Computed values

An In atom (with a share of the trapped electrons; neighbours O at 2.11, 2.14, 2.16 and 2.16 Å; nearest metal In at 2.80 Å; 5.32 Å from the defect) at interstitial H (charge -1; as a hydroxyl; nearest metals Ga at 2.4 Å, Ga at 2.6 Å, Zn at 2.6 Å, In at 2.7 Å and In at 2.8 Å) in amorphous mixed oxide of indium, gallium and zinc in the atomic proportions 5:1:3 was studied in r2SCAN meta-GGA (remark: a learned potential made the glass; it may ionize in a larger cell; metals trap two of the electrons, and in HSE06 such forms are almost never as stable as charge +1; includes a lasting rearrangement of the glass), where its excess s-electron population in the atomic sphere over that of the same atom in the absence of the defect equals 0.09.

Within RPBE//rev-vdW-DF2, HCOOH* dissociation to CHOH* + O* at the (110) surface of tungsten (remark: not checked against measurements) is found to have a reaction energy relative to isolated adsorbed species, without coadsorbate interactions of -1.22 eV.

an unsupported (100) nanosheet comprising 4 cationic layers of c-HfO₂ (Fm-3m) (bare) was studied in r2SCAN on r2SCAN+rVV10 geometries (remark: not checked against measurements; the film left that phase as it relaxed, and what it became depends on the search), where its slab energy in excess of the bulk crystal divided by the total area of both surfaces equals 1.161 J/m^2, its total energy relative to the bulk m-phase (P21/c) equals 693.4 meV per cation and its size of the vacuum-level shift from one face to the other equals 0.00 eV.

Within transition-state theory on RPBE//r2SCAN+rVV10, the etch step (*Si)(*SiH)SiF2 + HF(g) → (*Si)SiF3 + *SiH2 (HF breaking the Si-Si chain bond; once the site has reacted with 1 HF) on Si(110), with one H on each top Si atom (1.25 nm² cell) (remark: r2SCAN+rVV10 missed its lab check on barriers) is found to have a log base 10 of the number of barrier crossings per second per open site from the gas at 25 °C and 1 Torr of -18.4, a log base 10 of the number of barrier crossings per second per open site from the gas at 250 °C and 1 Torr of -9.4 and a log base 10 of the number of barrier crossings per second per open site from the gas at 600 °C and 1 Torr of -4.5.

Within ωB97X-D3(BJ), Rh(CH₂CHCH₂)(CO)₂ + SiH₂Cl₂ → Rh(CH₂CHCH₂)(SiH₂Cl)Cl(CO)₂ (gas phase, oxidative addition) is found to have a Hirshfeld charge of Rh in the first reactant of 0.16 e, a length of the reacting Si–Cl bond in the second reactant of 2.04 Å, a Mayer bond order of the second reactant's reacting silicon–chlorine bond of 1.18 and a Hirshfeld atomic charge q(Si) in the second reactant of 0.35 e.

Within PBE0-D3(BJ)/SMD//B3LYP-D4 with no outer waters, the aqueous conversion of [Cu(NCS)(H2O)3] (distorted tetrahedral, singlet, ligand bound by 1 N) to [Cu(NCS)(H2O)2] (T-shaped, singlet, ligand bound by 1 N) (balanced by liquid water; ligand, in any protonation state: thiocyanate) (remark: not checked against measurements) is found to have a standard Gibbs free energy change at 25 °C of -11.5 kJ/mol.

The reaction N-H* + PCl3 → N-PCl2* + HCl on amorphous Si₃N₄ with surface densities of 4.3 NH₂ and 4.3 NH per nm² (1.16 nm² cell, gas at 10 Pa) was studied in transition-state theory on HSE06-D3(BJ)//r2SCAN+rVV10 (remark: r2SCAN+rVV10 missed its lab check on sticking probabilities; its edge-sharing tetrahedra may be unusually reactive; one patch of a glass that a learned potential made; the adsorbed molecule has a nearly broken bond; the slab has a lower form), where its kB T² d ln k/dT for the reaction from the adsorbed state at 250 °C equals 0.45 eV and its log10(k/s⁻¹) from the adsorbed state at 250 °C equals 8.0.

Within PBEsol on r2SCAN+rVV10 geometries, the ZrB₂(0001)/w-AlN(0001)/ZrB₂(0001) junction in short circuit with B termination of both electrodes (8 cation planes thick, AlB2-type ZrB2 strained to fit the film, abrupt single-domain model) (remark: not checked against measurements) is found to have an out-of-plane E-field in the film (negative if depolarizing) of 7.6 MV/cm.